Relaxed structures from a DFT study of randomly placed Hf atoms on Cu sites in Cu (Fm-3m); 2.9 per 100 lattice sites

They can include metastable forms, forms that only their symmetry keeps from distorting, and reference structures, such as a clean host or a free molecule. Many lattices were held, and may come from another functional. Learned potentials proposed many of the starting structures, and made any amorphous part.

A periodic cell (202 Cu and 6 Hf atoms), relaxed in PBEsol with the lattice free:
208
Lattice="3.5701 -8.9873 9.0027 3.5769 -7.199 -10.8152 12.5356 5.4082 -0.0004" pbc="T T T"
Cu 10.817 -5.349 -8.983
Cu 8.988 -3.527 -8.96
Cu 12.53 -3.507 -8.98
Cu 16.172 -3.54 -8.958
Cu 14.355 -1.784 -8.978
Cu 5.322 -7.091 -8.915
Cu 7.196 -5.28 -8.874
Cu 3.556 -7.199 -7.165
Cu 7.177 -7.146 -7.175
Cu 5.384 -5.354 -7.189
Cu 9.005 -5.366 -7.171
Cu 10.754 -3.575 -7.193
Cu 7.193 -3.542 -7.175
Cu 12.517 -1.777 -7.208
Cu 14.306 0.015 -7.18
Cu 5.292 -9.031 -7.103
Cu 9.024 -9.022 -7.121
Cu 10.765 -7.209 -7.135
Cu 12.473 -5.409 -7.12
Cu 16.151 -5.441 -7.092
Cu 14.316 -3.575 -7.145
Cu 3.616 -5.428 -5.486
Cu 5.414 -3.589 -5.453
Cu 7.227 -1.786 -5.46
Cu 12.441 0.018 -5.484
Cu 8.944 -10.813 -5.397
Cu 7.161 -9.013 -5.445
Cu 10.763 -9.007 -5.354
Cu 5.387 -7.21 -5.415
Cu 8.95 -7.204 -5.394
Cu 16.101 -7.225 -5.364
Cu 7.179 -5.383 -5.404
Cu 10.712 -5.415 -5.36
Cu 14.305 -5.412 -5.397
Cu 8.969 -3.598 -5.41
Cu 12.496 -3.615 -5.389
Cu 10.73 -1.801 -5.426
Cu 14.281 -1.843 -5.43
Cu 5.382 -10.835 -5.341
Cu 12.53 -7.217 -5.35
Cu 16.085 -3.613 -5.349
Cu 3.656 -3.648 -3.75
Cu 5.47 -1.807 -3.716
Cu 7.239 -0.01 -3.711
Cu 8.957 -12.57 -3.619
Cu 7.177 -10.801 -3.6
Cu 10.699 -10.762 -3.589
Cu 14.331 -10.797 -3.597
Cu 5.398 -9.029 -3.615
Cu 8.924 -8.994 -3.613
Cu 12.536 -9.006 -3.569
Cu 16.117 -8.985 -3.583
Cu 3.624 -7.257 -3.617
Cu 7.154 -7.224 -3.627
Cu 10.73 -7.211 -3.591
Cu 14.319 -7.199 -3.585
Cu 17.882 -7.178 -3.583
Cu 5.387 -5.432 -3.646
Cu 8.919 -5.436 -3.601
Cu 12.522 -5.405 -3.599
Cu 16.092 -5.393 -3.597
Cu 10.688 -3.658 -3.605
Cu 7.189 -3.61 -3.634
Cu 14.291 -3.585 -3.596
Cu 12.431 -1.879 -3.605
Cu 8.969 -1.816 -3.638
Cu 10.744 -0.011 -3.624
Hf 14.27 -0.012 -3.628
Cu 12.406 1.858 -3.627
Hf 3.554 -1.91 -1.873
Cu 7.166 -1.79 -1.851
Cu 5.419 -0.003 -1.939
Cu 7.181 -16.126 -1.786
Cu 8.817 -14.226 -1.781
Cu 10.727 -12.605 -1.789
Cu 7.1 -12.504 -1.787
Cu 14.39 -12.45 -1.753
Cu 5.344 -10.762 -1.803
Cu 8.949 -10.792 -1.789
Cu 12.518 -10.775 -1.79
Cu 16.165 -10.718 -1.791
Cu 7.163 -9.004 -1.809
Cu 10.727 -8.999 -1.803
Cu 14.327 -8.982 -1.799
Cu 17.922 -8.947 -1.775
Cu 5.387 -7.216 -1.82
Cu 8.959 -7.231 -1.808
Cu 12.519 -7.189 -1.81
Cu 16.111 -7.178 -1.796
Cu 7.193 -5.469 -1.816
Cu 3.635 -5.418 -1.815
Cu 10.714 -5.412 -1.807
Cu 14.312 -5.389 -1.817
Cu 5.479 -3.697 -1.845
Cu 1.668 -3.645 -1.784
Cu 8.914 -3.626 -1.814
Cu 12.501 -3.635 -1.801
Cu 16.11 -3.59 -1.812
Cu 10.696 -1.887 -1.82
Cu 14.297 -1.866 -1.772
Cu 8.981 -0.053 -1.83
Cu 12.402 -0.054 -1.767
Cu 10.694 1.821 -1.78
Cu 12.514 3.637 -1.836
Cu 7.111 -14.329 0.049
Cu 8.933 -12.542 0.033
Cu 7.152 -10.763 0.011
Cu 10.736 -10.775 0.003
Cu 14.316 -10.707 0.014
Cu 5.37 -8.977 -0.023
Cu 8.952 -8.992 0.001
Cu 12.499 -8.962 -0.027
Cu 16.126 -8.964 0
Cu 3.58 -7.199 -0.027
Cu 7.174 -7.219 -0.005
Cu 10.73 -7.191 -0.007
Cu 14.306 -7.168 -0.031
Cu 17.888 -7.146 0.01
Cu 5.412 -5.444 0
Cu 8.954 -5.42 -0.008
Cu 12.501 -5.387 -0.022
Cu 16.099 -5.364 -0.023
Cu 3.557 -3.756 0.003
Cu 7.178 -3.643 -0.017
Cu 10.696 -3.604 -0.005
Cu 14.309 -3.618 -0.002
Cu 5.444 -1.855 -0.013
Cu 1.687 -1.795 0.013
Cu 8.885 -1.824 -0.01
Cu 12.492 -1.846 -0.023
Cu 10.665 -0.077 -0.021
Cu 14.284 -0.054 -0.048
Cu 7.121 -0.002 0.015
Hf 3.608 0.253 0.001
Cu 8.954 1.829 0.017
Cu 12.515 1.77 -0.048
Cu 10.798 3.683 -0.011
Cu 5.488 1.995 0.091
Cu 14.289 -8.943 1.742
Cu 16.096 -7.153 1.743
Cu 7.148 -12.547 1.807
Cu 8.949 -10.759 1.806
Cu 12.555 -10.752 1.781
Cu 5.36 -10.743 1.765
Cu 7.159 -8.979 1.799
Cu 10.754 -8.974 1.793
Cu 5.353 -7.196 1.775
Cu 8.978 -7.205 1.802
Cu 12.518 -7.162 1.772
Cu 3.548 -5.428 1.819
Cu 7.208 -5.44 1.785
Cu 10.733 -5.374 1.785
Cu 14.293 -5.369 1.755
Cu 1.654 -3.724 1.817
Cu 5.432 -3.73 1.811
Cu 8.925 -3.596 1.787
Cu 12.506 -3.571 1.771
Cu 16.116 -3.578 1.767
Cu 7.114 -1.853 1.834
Cu 10.682 -1.792 1.787
Cu 14.341 -1.829 1.765
Cu 8.862 -0.065 1.83
Cu 12.533 -0.145 1.791
Hf 3.562 -1.907 1.869
Cu 5.469 0.058 1.904
Hf 10.772 1.776 1.858
Cu 7.13 -7.172 3.543
Cu 14.326 -7.146 3.521
Cu 17.857 -7.126 3.508
Cu 16.052 -5.351 3.524
Cu 7.148 -10.759 3.606
Cu 5.348 -8.98 3.576
Cu 8.957 -8.974 3.574
Cu 12.57 -8.962 3.551
Cu 3.569 -7.194 3.589
Cu 10.772 -7.154 3.594
Cu 5.367 -5.42 3.6
Cu 8.963 -5.36 3.562
Cu 12.54 -5.339 3.552
Cu 7.165 -3.608 3.6
Cu 14.308 -3.557 3.556
Cu 10.731 -3.535 3.554
Cu 8.924 -1.814 3.63
Cu 12.526 -1.81 3.611
Cu 14.3 -0.044 3.621
Cu 3.553 -3.719 3.69
Cu 10.724 -0.086 3.69
Cu 5.256 -10.822 5.297
Cu 7.132 -8.937 5.348
Cu 8.923 -7.141 5.27
Cu 12.634 -7.141 5.308
Cu 7.157 -5.34 5.342
Cu 10.764 -5.273 5.304
Cu 5.35 -7.162 5.366
Cu 3.568 -5.435 5.444
Cu 14.304 -5.303 5.365
Cu 8.94 -3.571 5.398
Cu 16.081 -3.556 5.35
Cu 12.544 -3.537 5.39
Cu 14.322 -1.774 5.402
Cu 10.731 -1.827 5.46
Cu 5.284 -8.914 7.124
Cu 7.196 -7.084 7.063
Hf 10.773 -7.098 7.126
Cu 3.562 -7.133 7.219
Cu 8.897 -5.279 7.189
Cu 12.629 -5.265 7.196
Cu 14.382 -3.499 7.198

A periodic cell (202 Cu and 6 Hf atoms), relaxed in PBEsol with the lattice free:
208
Lattice="3.5792 -7.1924 -10.7806 -10.7666 3.5878 -7.191 7.1833 10.7941 -3.5887" pbc="T T T"
Cu 0.006 7.172 -21.536
Cu -3.562 1.78 -19.734
Cu -1.831 3.608 -19.718
Cu -0.028 5.395 -19.722
Cu -3.607 3.584 -17.96
Cu -1.829 5.397 -17.96
Cu -0.04 7.188 -17.954
Cu -5.425 -1.787 -17.935
Cu -3.602 -0.025 -17.923
Cu -1.856 1.772 -17.905
Cu -0.051 3.597 -17.924
Cu 1.742 5.392 -17.898
Cu -7.207 -1.811 -16.175
Cu -5.412 -0.012 -16.161
Cu -3.633 1.787 -16.151
Cu -0.017 1.796 -16.164
Cu 3.617 1.784 -16.162
Cu -1.833 3.581 -16.182
Cu 1.798 3.582 -16.179
Cu 5.399 3.585 -16.171
Cu -3.625 5.396 -16.203
Cu -0.055 5.381 -16.174
Cu 3.613 5.39 -16.189
Cu -1.865 7.191 -16.206
Cu 1.768 7.174 -16.169
Cu -0.071 8.989 -16.21
Cu -5.436 -3.613 -16.13
Cu -3.633 -1.808 -16.113
Cu -1.87 -0.015 -16.096
Cu 1.806 5.344 -14.457
Cu -0.099 7.164 -14.455
Cu 3.668 7.223 -14.468
Cu 1.737 8.991 -14.524
Cu -3.623 -3.635 -14.375
Cu -5.434 -1.816 -14.374
Cu -7.24 -0.011 -14.43
Cu 0.049 0.037 -14.402
Cu 3.612 0.002 -14.368
Cu -5.431 1.808 -14.418
Cu -1.804 1.811 -14.406
Cu 1.823 1.81 -14.397
Cu 5.401 1.788 -14.371
Cu -3.639 3.613 -14.435
Cu -0.002 3.583 -14.415
Cu 3.618 3.583 -14.403
Cu 7.165 3.612 -14.37
Cu -1.845 5.348 -14.422
Cu 5.388 5.398 -14.396
Cu -3.62 7.171 -14.402
Cu -1.846 8.992 -14.381
Cu 0.023 -3.591 -14.328
Cu -1.785 -1.769 -14.334
Cu 1.82 -1.762 -14.343
Cu -3.627 0.01 -14.338
Cu -3.584 -1.848 -12.677
Cu -5.463 0.014 -12.675
Cu -1.711 0.05 -12.652
Cu -3.627 1.87 -12.663
Cu -3.708 8.985 -12.689
Cu -0.033 9.046 -12.689
Cu -1.847 10.878 -12.669
Cu -0.017 -5.414 -12.556
Cu -1.754 -3.604 -12.63
Cu 1.805 -3.583 -12.553
Cu 0.035 -1.776 -12.594
Cu 1.8 0.034 -12.586
Cu 5.398 0.003 -12.568
Cu -7.185 1.774 -12.622
Cu 0.039 1.844 -12.612
Cu 3.6 1.805 -12.595
Cu 7.177 1.803 -12.571
Cu -5.441 3.595 -12.609
Cu -1.821 3.571 -12.644
Cu 1.825 3.622 -12.614
Cu 5.412 3.573 -12.599
Cu 8.958 3.606 -12.566
Cu -0.037 5.321 -12.629
Cu 3.668 5.343 -12.607
Cu -3.642 5.357 -12.626
Cu 7.172 5.398 -12.593
Cu -1.819 7.11 -12.638
Cu -5.428 7.173 -12.623
Hf 1.822 7.198 -12.627
Cu 5.394 7.176 -12.596
Cu 3.599 -1.753 -12.535
Cu -1.823 5.345 -10.857
Hf -1.882 9.041 -10.863
Cu 1.806 -5.413 -10.788
Cu 0.022 -3.634 -10.814
Cu 3.574 -3.583 -10.782
Cu -1.702 -1.835 -10.822
Cu 1.782 -1.778 -10.796
Cu 5.38 -1.798 -10.771
Cu -7.196 0.017 -10.842
Hf -3.564 0.02 -10.833
Cu -0.004 0.037 -10.804
Cu 3.581 0.022 -10.793
Cu -8.998 1.811 -10.843
Cu -5.461 1.842 -10.79
Cu 1.8 1.82 -10.802
Cu 5.394 1.795 -10.809
Cu -1.711 1.902 -10.81
Cu -7.238 3.598 -10.789
Cu -3.619 3.588 -10.83
Cu 0.047 3.63 -10.8
Cu 3.626 3.582 -10.806
Cu 7.153 3.611 -10.802
Cu 1.855 5.341 -10.771
Cu -5.459 5.365 -10.823
Cu 5.398 5.398 -10.784
Cu 8.941 5.399 -10.795
Cu -3.69 7.095 -10.823
Cu -0.008 7.15 -10.775
Cu 7.188 7.189 -10.795
Cu -5.352 8.982 -10.771
Cu -3.703 10.874 -10.75
Cu 3.652 7.191 -10.727
Cu 1.779 9.059 -10.727
Cu -0.008 10.808 -10.741
Cu -1.804 12.542 -10.738
Cu 1.771 -3.605 -9.021
Cu -3.481 -1.8 -8.953
Cu 0.013 -1.827 -9.029
Cu 3.565 -1.798 -9.017
Cu -5.429 -0.071 -9.009
Cu -1.698 0.042 -8.967
Cu 1.791 0.009 -9.025
Cu 5.363 -0.001 -9.016
Cu -7.254 1.785 -9.015
Cu 0.025 1.846 -8.969
Cu 3.629 1.79 -9.034
Cu -3.546 1.911 -9.023
Cu -8.981 3.574 -8.955
Cu -5.481 3.61 -9.034
Cu 1.868 3.555 -8.993
Cu 5.382 3.599 -9.004
Cu -1.768 3.688 -8.985
Cu -3.717 5.271 -8.977
Cu 0.121 5.334 -8.991
Cu 3.596 5.391 -9.001
Cu 7.164 5.408 -8.99
Cu 1.794 7.187 -9.005
Cu 5.416 7.213 -8.975
Cu 3.586 8.964 -8.976
Cu -7.175 5.397 -8.924
Cu -5.377 7.148 -8.943
Cu -3.69 8.997 -8.889
Cu 0.035 9.001 -8.909
Cu -1.836 10.794 -8.888
Cu 1.848 10.766 -8.879
Cu -0.064 12.567 -8.895
Hf -1.849 7.04 -8.831
Cu 1.868 1.792 -7.251
Cu -1.737 -1.829 -7.195
Cu 1.789 -1.811 -7.228
Cu -3.52 -0.046 -7.217
Cu 0.043 -0.041 -7.233
Cu 3.58 -0.008 -7.233
Cu -1.838 1.835 -7.228
Cu 5.348 1.793 -7.213
Cu 0.06 3.638 -7.21
Cu 3.606 3.598 -7.209
Cu 1.862 5.394 -7.176
Cu 5.342 5.406 -7.25
Cu 3.601 7.198 -7.195
Cu 7.159 7.224 -7.211
Cu 5.384 8.99 -7.178
Hf -5.351 1.827 -7.143
Cu -7.274 3.617 -7.134
Cu -3.533 3.68 -7.117
Cu -5.424 5.329 -7.117
Cu 0.126 7.158 -7.092
Cu -1.804 9.019 -7.132
Cu 1.846 8.959 -7.129
Cu 0.02 10.779 -7.146
Cu 3.624 10.768 -7.143
Cu -1.716 5.31 -7.012
Cu -3.709 7.143 -7.049
Cu 1.767 -3.588 -5.411
Cu 0 -1.771 -5.41
Cu -1.826 -0.064 -5.388
Cu 1.859 -0.046 -5.421
Hf 0.03 1.804 -5.369
Cu 3.551 1.799 -5.401
Cu 1.895 3.661 -5.365
Cu 3.656 5.426 -5.375
Cu -1.754 7.193 -5.411
Cu 5.379 7.223 -5.395
Cu 3.614 8.987 -5.363
Cu 7.162 9 -5.356
Cu -3.476 1.793 -5.302
Cu -5.38 3.642 -5.273
Cu -1.806 3.625 -5.272
Cu -3.6 5.416 -5.303
Cu 0.075 5.36 -5.321
Cu 1.872 7.167 -5.324
Cu 5.394 10.777 -5.349
Cu -5.354 1.787 -3.595
Cu 3.627 3.613 -3.559
Cu 3.638 7.192 -3.554
Cu 5.349 9.041 -3.56
Cu 0.007 -0.055 -3.53
Cu -1.788 1.78 -3.466
Cu 1.859 1.824 -3.507
Cu 0.045 3.656 -3.485
Cu 1.853 5.404 -3.538
Cu 0.034 1.792 -1.774
Cu 1.828 3.613 -1.745

A periodic cell (202 Cu and 6 Hf atoms), relaxed in PBEsol with the lattice free:
208
Lattice="-0.0053 7.1363 10.7247 -0.0039 -10.703 7.1487 14.5276 0.0005 -0.0072" pbc="T T T"
Cu 0.012 -1.795 1.683
Hf 3.753 -1.77 1.7
Cu 10.818 -1.79 1.736
Cu 1.786 0.079 1.74
Cu 12.678 0.06 1.725
Cu 7.234 -1.768 1.784
Cu 9.058 0.005 1.778
Cu 5.563 0.091 1.774
Cu 1.867 -5.366 3.589
Cu 5.531 -5.347 3.568
Cu 12.598 -5.282 3.644
Cu 14.503 -3.738 3.605
Cu 3.697 -3.639 3.622
Cu 7.292 -3.559 3.581
Cu 10.791 -3.595 3.582
Cu 5.513 -1.782 3.639
Cu 9.081 -1.777 3.579
Hf 12.72 -1.801 3.571
Cu 7.299 -0.003 3.589
Cu 10.818 0.037 3.578
Cu 3.679 0.071 3.638
Cu 14.483 0.163 3.597
Cu 1.839 1.807 3.592
Cu 5.522 1.779 3.591
Cu 9.057 1.811 3.599
Cu 12.613 1.77 3.589
Hf 1.706 -1.789 3.695
Cu 12.658 -7.124 5.334
Cu 5.497 -7.113 5.358
Cu 9.044 -7.144 5.376
Cu 3.687 -5.37 5.412
Cu 7.29 -5.355 5.36
Cu 10.821 -5.354 5.383
Cu 14.496 -5.36 5.449
Cu 5.491 -3.583 5.379
Cu 9.053 -3.569 5.385
Cu 3.71 -1.797 5.399
Cu 7.295 -1.782 5.391
Cu 10.827 -1.785 5.425
Cu 5.48 0.018 5.373
Cu 9.071 0.009 5.379
Cu 3.655 1.808 5.414
Cu 7.279 1.793 5.376
Cu 10.868 1.803 5.387
Cu 14.491 1.817 5.42
Cu 1.812 3.506 5.432
Cu 5.465 3.552 5.377
Cu 12.679 3.567 5.374
Cu 1.843 -7.025 5.458
Cu 1.822 -3.693 5.488
Cu 12.661 -3.606 5.479
Cu 1.804 0.123 5.467
Cu 12.669 0.06 5.454
Cu 14.458 -1.779 5.55
Cu 1.82 -8.938 7.044
Cu 5.522 -8.901 7.142
Cu 9.069 -8.915 7.137
Cu 12.637 -8.895 7.125
Cu 14.49 -7.154 7.143
Cu 10.85 -7.144 7.143
Cu 5.508 -5.36 7.143
Cu 1.857 -1.762 7.112
Cu 3.667 -0.004 7.13
Cu 7.259 0.003 7.138
Cu 9.07 1.793 7.145
Cu 7.283 3.568 7.135
Cu 10.872 3.581 7.146
Cu 3.684 -7.155 7.173
Cu 7.273 -7.135 7.159
Cu 9.055 -5.361 7.166
Cu 12.635 -5.411 7.151
Cu 3.677 -3.577 7.157
Cu 7.266 -3.576 7.162
Cu 10.845 -3.587 7.176
Cu 14.501 -3.593 7.196
Cu 5.492 -1.785 7.163
Cu 9.049 -1.79 7.179
Cu 12.636 -1.774 7.198
Cu 10.857 0.014 7.174
Cu 14.509 0.04 7.201
Cu 1.817 1.816 7.235
Cu 5.47 1.783 7.151
Cu 12.681 1.825 7.198
Cu 3.649 3.577 7.18
Cu 14.502 3.59 7.169
Cu 1.828 -5.373 7.288
Cu 3.669 -8.965 8.914
Cu 7.326 -8.882 8.949
Cu 10.842 -8.914 8.934
Cu 14.473 -8.907 8.885
Cu 1.819 -7.279 8.865
Cu 5.48 -7.163 8.942
Cu 12.652 -7.167 8.934
Cu 9.081 -7.12 8.946
Cu 3.726 -5.372 8.888
Cu 10.875 -5.364 8.945
Cu 14.435 -5.394 8.878
Cu 5.473 -3.568 8.936
Cu 9.055 -3.588 8.943
Cu 12.67 -3.604 8.897
Cu 1.833 -3.487 8.888
Cu -0.005 -1.782 8.901
Cu 3.671 -1.775 8.925
Cu 7.27 -1.792 8.942
Cu 10.836 -1.8 8.93
Cu 1.854 -0.029 8.905
Cu 5.467 -0.004 8.921
Cu 9.034 0 8.901
Cu 12.679 0.003 8.933
Cu 3.656 1.746 8.889
Cu 7.271 1.781 8.911
Cu 10.859 1.805 8.915
Cu 14.521 1.81 8.918
Cu 1.817 3.613 8.921
Cu 5.484 3.552 8.902
Cu 9.07 3.58 8.908
Cu 12.677 3.624 8.917
Cu 3.667 5.353 8.948
Cu 7.311 5.362 8.875
Cu 10.853 5.364 8.935
Cu 14.478 5.352 8.925
Cu 7.259 -5.363 8.952
Cu 12.652 -1.82 10.619
Cu 0.035 -0.002 10.631
Cu 10.805 0.006 10.643
Cu 1.829 1.792 10.636
Cu 12.683 1.823 10.605
Cu 3.672 3.49 10.613
Cu 5.567 5.353 10.613
Cu 3.71 -7.216 10.72
Cu 14.443 -7.227 10.714
Cu 7.264 -7.115 10.737
Cu 10.867 -7.126 10.729
Hf 1.814 -5.415 10.664
Cu 5.436 -5.357 10.729
Cu 12.708 -5.369 10.715
Cu 9.064 -5.349 10.727
Cu 7.25 -3.577 10.725
Cu 10.875 -3.593 10.705
Cu 14.475 -3.552 10.668
Cu 3.689 -3.53 10.705
Cu 1.831 -1.796 10.725
Cu 5.493 -1.761 10.707
Cu 9.057 -1.803 10.716
Cu 3.648 0.011 10.696
Cu 7.283 -0.001 10.703
Cu 5.48 1.764 10.685
Cu 9.056 1.793 10.687
Cu 7.283 3.558 10.681
Cu 10.847 3.579 10.691
Cu 14.516 3.565 10.667
Cu 1.794 5.333 10.691
Cu 12.661 5.343 10.739
Cu 9.033 5.36 10.697
Cu 14.52 -1.829 12.426
Cu 1.803 0.079 12.434
Cu 12.678 3.476 12.435
Cu 9.074 -7.119 12.512
Cu 7.245 -5.356 12.506
Cu 14.468 -5.368 12.537
Cu 10.89 -5.339 12.494
Cu 1.848 -3.583 12.508
Cu 5.454 -3.563 12.507
Cu 9.045 -3.594 12.496
Cu 12.694 -3.548 12.486
Cu 10.835 -1.852 12.493
Cu 7.261 -1.782 12.499
Cu 3.685 -1.749 12.461
Cu 5.476 0.023 12.485
Cu 9.095 -0.025 12.491
Hf 12.671 0.017 12.489
Cu 7.312 1.745 12.485
Cu 0.029 1.821 12.461
Cu 3.661 1.808 12.473
Cu 10.787 1.841 12.482
Cu 1.828 3.512 12.461
Cu 5.555 3.485 12.48
Cu 9.011 3.599 12.491
Cu 3.685 -5.377 12.555
Cu 5.491 -5.366 14.308
Cu 1.813 -5.34 14.276
Cu 9.085 -5.339 14.266
Cu 12.639 -5.343 14.294
Cu 3.689 -3.595 14.316
Cu 7.261 -3.557 14.273
Cu 10.879 -3.567 14.294
Cu 14.47 -3.615 14.304
Cu 5.444 -1.767 14.275
Cu 9.062 -1.801 14.281
Cu 12.711 -1.833 14.341
Hf 1.811 -1.719 14.333
Cu 7.27 -0.019 14.282
Cu 10.805 -0.008 14.339
Cu 3.716 0.085 14.276
Cu 9.032 1.766 14.292
Cu 14.497 0.122 14.362
Cu 1.806 -3.64 16.105
Cu 9.067 -3.558 16.063
Cu 12.672 -3.594 16.115
Cu 5.492 -3.548 16.055
Cu 7.269 -1.772 16.058
Cu 10.862 -1.792 16.077
Cu 14.444 -1.773 16.135
Cu 3.723 -1.711 16.094
Cu 14.494 -3.558 17.845
Cu 3.67 -3.485 17.766
Cu 7.288 -3.547 17.845
Cu 10.852 -3.564 17.86
